{"compound": "CO on clean Ru(0001)", "system": "intact molecule, surface coverage 0.99 nm^-2", "method": "RPBE", "shortest C(adsorbate)-Ru(surface) bond length [Å]": 1.89}